First-principles data

Compound & Space group & Theory & Enthalpy of formation [eV/atom] \\
\hline
BiPd₂CeSb & P4/nmm & DFT (r2SCAN) & -0.8 \\